Computed values

Task: estimate the harmonic transition-state theory on optB88-vdW//rev-vdW-DF2 result for the decomposition of surface-bound BH2Cl to surface-bound BH2 and chlorine adatom on Ru(0001) (remark: the same calculation in rev-vdW-DF2 missed its lab check on barriers).
Answer: log10 of the forward rate constant in s⁻¹ (200 °C) 10.1, log10 of the forward rate constant in s⁻¹ (300 °C) 10.6, log10 of the forward rate constant in s⁻¹ (400 °C) 11.0, log10 of the backward rate constant in s⁻¹ (300 °C, per site at unit coverages) 6.5 and log10 of the reaction probability per collision from the gas (300 °C) 0.0

Task: estimate the optB88-vdW//rev-vdW-DF2 result for Pt2Si (101) in I4/mmm (outer planes as cut: Pt/Pt/Si/Pt at depths of 0.0/1.7/2.5/3.3 Å, axes: 4.0 × 4.0 × 6.0 Å) (remark: not checked against measurements).
Answer: surface energy (at mid-range chemical potentials) 2.50 J/m²

Task: estimate the a collision-limit estimate on CCSD(T)//PBE0-D3(BJ) result for the gas-phase reaction SnH2Br2 → SnHBr2 + H (remark: not checked against measurements).
Answer: log10 of an upper bound on the high-pressure rate constant in s⁻¹ (200 °C) -16.0, log10 of an upper bound on the high-pressure rate constant in s⁻¹ (300 °C) -10.2 and log10 of an upper bound on the high-pressure rate constant in s⁻¹ (400 °C) -6.2

Task: estimate the PBEsol on HSE06 geometries result for a Pt atom occupying a Ga lattice site (Pt_Ga) in InGaZnO4 in P2/m (Ga and Zn ordered in rows, charge +2, spin 1/2, about C1 symmetry, nucleus: Pt with 5 O at 1.85 to 2.03 Å, part of the defect and with the most spin) (remark: transition-metal guests' couplings missed their lab check; the orbital term is left out, and may be large).
Answer: axial ¹⁹⁵Pt hyperfine coupling b (A∥ = a + 2b) -219 MHz

Task: estimate the LC-ωPBE-D3(BJ)/SMD//B3LYP-D4 result for the aqueous cleavage of the Si-Si bond of SiF-Si across the dimer of a nine-atom cage cut from Si(100) and capped with H (a cluster model of silicon) by HF (3 further explicit waters, etchant at 1 mol/L, associative path) (remark: this method missed its lab check).
Answer: Gibbs energy of the reactant complex relative to the separated reactants (25 °C) 30.5 kJ/mol, Gibbs energy of the first transition state relative to the separated reactants (Si-F forms and H transfer, 25 °C) 56.4 kJ/mol, Gibbs energy of the first intermediate relative to the separated reactants (adduct, 25 °C) 53.6 kJ/mol, Gibbs energy of the second transition state relative to the separated reactants (Si-Si breaks, 25 °C) 87.7 kJ/mol, Gibbs energy of the second intermediate relative to the separated reactants (with the bond broken and a new group on the center, 25 °C) 81.6 kJ/mol and Gibbs energy of the product complex relative to the separated reactants (25 °C) -64.8 kJ/mol

Task: estimate the rev-vdW-DF2//r²SCAN+rVV10 result for the etch step (*O)SnF3 + HF(g) + H2O(g) → *OH + H2O(g) + SnF4(g) (HF breaking the last Sn-O back bond, with H2O as the proton's relay; once the site has reacted with 2 HF; Sn in place of the reacting Si atom; the site also has a dative bond to *OH) on α-cristobalite SiO2(101) surface with 4.9 single silanols/nm² (1.63 nm² cell) (remark: not checked against measurements).
Answer: reaction energy (from the separated reactants to the separated products, at the best site found) 0.73 eV

Q: What does DFT-r2SCAN give for a substrate-free layer, 0.65 nm thick, parallel to the (0001) plane of Os in P63/mmc (3 atomic layers, 300 K, current along [11-20], by projection on atomic spheres)?
A: The share of the ballistic conductance (layer 1 from the top) is 38.2 % and the share of the ballistic conductance (layer 2 from the top) is 23.6 %.

Q: What does r²SCAN+rVV10 on rescaled rev-vdW-DF2 geometries give for one Zn atom filling a single Al vacancy 2.2 Å beneath the Al/Rh-terminated (110) facet of RhAl (remark: the same calculation in rev-vdW-DF2 missed its lab check on pure metals)?
A: The substitution energy (Zn taken from solid Zn, Al returned to solid Al) is 1.30 eV and the segregation energy (from the like site 4.3 Å deep, negative if this site is favored) is 0.17 eV.

Task: estimate the r²SCAN with HSE06 band edges result for a Pt atom occupying an Y lattice site (Pt_Y) in bixbyite Y2O3 (on the 24d site with 6 O neighbours at a mean 2.28 Å, with the pure elements as reservoirs) (remark: not checked against measurements).
Answer: formation energy with Fermi level in mid gap 9.81 eV and most stable charge with Fermi level in mid gap -1 e

Task: estimate the DFT-PBEsol result for the band of the symmetric N-C stretch of CH3 bonded to N (mixed with the rock of CH3 bonded to N; one mode per cell) at the reacting site after the step SiMe3(NMe2) → SiMe3* + NMe2* on clean (-111) facet of m-HfO2 (1.3 nm² cell) (remark: not checked against measurements; the product may have lower forms; rough, from few k-points).
Answer: infrared intensity (per cell, summed over both in-plane directions) 25 km/mol

Task: estimate the r²SCAN ΔSCF on r²SCAN+rVV10 geometries result for an O atom (bonded to 3 Rh of the surface) of the adsorbed product of the step OH* → O* + H* (earlier: OH is adsorbed alone) on adsorbate-free Rh(111) (coverage 1.01 per nm²) (remark: the product may have lower forms).
Answer: core-level O 1s binding energy (from the Fermi level, calibrated to one measured line) 529.76 eV

Q: What does r²SCAN+rVV10 give for a surface O atom (bonded to 3 Mo, and to B of the adsorbate; 0.2 Å above the adsorbate-free surface's top heavy atom; one of 2 alike) beside reacted B2H6 (split into B2H5 (on Mo and O) and H (on Mo)) on Mo(110) surface with a 1/2 ML (2×1) oxygen overlayer in threefold sites (coverage 0.89 per nm²) (remark: other products may be lower)?
A: The shortest bond length O-Mo is 2.09 Å, the longest bond length O-Mo is 2.22 Å and the bond length O-B (to the adsorbate) is 1.46 Å.